First-principles data

When the Ta$_{2}$WRe (211) surface (Fm-3m, no. 225) is calculated with DFT-r2SCAN, the surface energy σ is 3.60 J/m^2.
We ran DFT-r2SCAN on kagome Fe$_{3}$Sn$_{2}$ and found that its shear elastic modulus is 43 GPa and its elastic modulus (E) is 110 GPa.
We ran DFT-r2SCAN on the MgPd$_{4}$H$_{4}$ (301) surface (I4/m, no. 87) and found that its surface energy σ is 1.02 J/m^2.
When Li$_{6}$PdZn$_{2}$ (R-3m, no. 166) is calculated with DFT-r2SCAN, the atomic volume is 14.7 Å³ per atom.
When Cd$_{3}$AsI$_{3}$ (Pm, no. 6) is calculated with r2SCAN+rVV10, the density is 5.13 g/cm^3, the formation energy ΔE$_{cp}$ relative to the most competing phases is 15 meV/atom and the E$_{coh}$ per atom is 2.13 eV/atom.
When half-Heusler LiMgP (F-43m, no. 216) is calculated with DFT-r2SCAN, the atomic volume is 18.0 Å³ per atom.
We ran DFT-r2SCAN on the (01-12) surface of Nb3N2 (R-3c) and found that its surface energy σ is 2.38 J/m^2.
We ran DFT-HSE06 on ilmenite-type potassium metaantimonate and found that its calculated min. direct gap is 4.92 eV.